{"compound": "Ag8InSbBi2", "space_group": "P-4m2", "system": "1 + 1 superlattice", "method": "rev-vdW-DF2", "density of states within about 0.4 eV of the Fermi level [states/eV per atom]": 0.355}
{"compound": "UCo4Sn", "space_group": "F-43m", "method": "PBEsol+SOC", "density of states within about 0.4 eV of the Fermi level [states/eV per atom]": 1.443}
{"compound": "CoRuCuAl2", "space_group": "Pmn2_1, orthorhombic", "system": "2/2 SL", "method": "r2SCAN meta-GGA", "density of states within about 0.4 eV of the Fermi level [states/eV per atom]": 0.579, "spin polarisation near the Fermi level [%]": -37.78, "largest spin moment on one atom [μB]": 1.396}
{"compound": "Ag3Sn", "space_group": "I4/mmm, tetragonal", "method": "mBEEF", "density of states within about 0.4 eV of the Fermi level [states/eV per atom]": 0.279}
{"compound": "Ru2Ge", "space_group": "Pnma, orthorhombic", "method": "HSE06 hybrid DFT", "density of states within about 0.4 eV of the Fermi level [states/eV per atom]": 0.555}
{"compound": "VPt2Ga", "space_group": "P6_3/mmc, hexagonal", "method": "HSE03", "density of states within about 0.4 eV of the Fermi level [states/eV per atom]": 0.473, "spin polarisation near the Fermi level [%]": 9.79, "largest spin moment on one atom [μB]": 1.904}
{"compound": "rock-salt ScN", "space_group": "Fm-3m, cubic", "method": "revTPSS", "density of states within about 0.4 eV of the Fermi level [states/eV per atom]": 0.037}
{"compound": "Ti2MoRu4Ag", "space_group": "P4/mmm, tetragonal", "method": "DFT-LDA", "density of states within about 0.4 eV of the Fermi level [states/eV per atom]": 0.685}
{"compound": "TaNb3Co2Ni2", "space_group": "I4mm, tetragonal", "system": "1/1 SL", "method": "HSE06 hybrid DFT", "density of states within about 0.4 eV of the Fermi level [states/eV per atom]": 0.393}
{"compound": "SnTeSe", "space_group": "P3m1, trigonal", "system": "1/1 SL", "method": "rev-vdW-DF2", "density of states within about 0.4 eV of the Fermi level [states/eV per atom]": 0.549}
{"compound": "MoP", "space_group": "P6_3/mmc, hexagonal", "method": "HSE06 hybrid DFT", "density of states within about 0.4 eV of the Fermi level [states/eV per atom]": 0.319}
{"compound": "ordered TiSe0.5S0.5", "space_group": "P-6m2, hexagonal", "system": "3/3 SL", "method": "N12", "density of states within about 0.4 eV of the Fermi level [states/eV per atom]": 0.567}